When polar orthorhombic (Pca21) Hf0.5Zr0.5O2 with La on 6.25% of the cation sites and compensating vacancies on 1.56% of the O sites ((111) film at -1% biaxial strain, one quasi-random Hf15Zr15La2O63 cell) is calculated with r2SCAN+rVV10, the effective coordination number of La is 6.6, the mean bond length of La is 2.387 Å, the effective coordination number of Hf is 6.7, the mean bond length of Hf is 2.126 Å, the effective coordination number of Zr is 6.6 and the mean bond length of Zr is 2.135 Å.